Computed values

## Ti3TaNb2W3Al3 [No. 44]
HSEsol+SOC results
alloy formation enthalpy from the F-43m parent compounds TiNbWAl and TiTaWAl: -0.041 meV atom⁻¹